{"formula": "Y3GaSe2", "sg": "Immm", "case": "(001)-plane biaxial strain: +2%", "xc": "HSE03", "calculated band gap [eV]": 0.00}
{"formula": "dimagnesium silicate", "sg": "P-3m1", "case": "(0001)-plane biaxial strain: +1.5%", "measured": "unstrained Mg2SiO4 (forsterite, olivine, Pnma): band gap 8.8 eV (approximate)", "xc": "DSH", "calculated direct band gap [eV]": 8.658}
{"formula": "NaAlAsH", "sg": "P63mc", "xc": "r²SCAN", "lowest optical-branch frequency at the BZ center (negative for an imaginary mode) [cm-1]": 60.03, "⟨ε∞⟩": 5.742, "static refractive index n(0) averaged over directions": 2.396, "linear birefringence (e-ray index minus o-ray index)": -0.444}
{"formula": "Mn2RuC6As6", "sg": "P-31m", "xc": "GGA-PBEsol", "E_form [eV per atom]": 1.39}